Calculated properties

DFT-PBEsol run on iron germanide (Fe3Ge) (space group Pm-3m, cubic) (remark: doubtful) finished: spin polarisation near the Fermi level = -64.57 %
DFT-PBE run on ordered Ge0.5Sn2.5N4 (space group Pm, monoclinic) finished: mean distance from the Sn site to its 4 nearest neighbours = 2.056 Å
HSE06@PBE run on HPbOCl (space group Pnma), +4.5% shear strain between [001] and [010] finished: computed smallest direct gap = 4.473 eV
GW (G₀W₀@PBE) run on AgO4I (space group I-42m, tetragonal), ε_biax = +1% in the (001) plane finished: computed band gap = 1.7 eV [experiment: unstrained AgO4I (I41/a): optical gap 1.69 eV (powder, direct, UV-vis diffuse reflectance)]
DFT-r2SCAN run on Sr2ZrMnO6 (space group P4/mmm) (remark: not the ground state; doubtful) finished: hole mass (harmonic mean over directions) = 1.334 m_e
optB88-vdW run on ordered InAs0.5Sb0.5 (space group P3m1, trigonal), at 1.5 gigapascals (remark: without LO-TO splitting) finished: top optical phonon = 202 cm⁻¹
DFT-PBEsol run on GeBiSbS4, sheet, +0.5% biaxial strain in its plane finished: computed band gap = 0.6 eV
optB88-vdW run on HfSiTe, sheet, +1% biaxial strain in its plane (remark: doubtful) finished: density of states within about 0.2 eV of the Fermi level = 0.291 states/eV per atom
PBE+U run on K5Co2FeO6 (space group I-42d) finished: energy of formation = -1.5 eV per atom
GLLB-SC run on HfZrO4 (space group P21) finished: mean electron mass = 1.68 electron masses
SevenNet-0 (machine-learned potential) run on Pb3SiGe4 (space group P3m1) finished: energy of formation = 0.2 eV per atom
DFT-PBEsol run on O3-ScNaO2 (space group R-3m, rhombohedral), ε_biax = +3% in the (0001) plane finished: lowest optical phonon at the zone centre (negative if imaginary) = 155.1 cm⁻¹, mean electronic relative permittivity = 3.910, long-wavelength refractive index (mean over directions) = 1.977, birefringence (extraordinary less ordinary index) = -0.304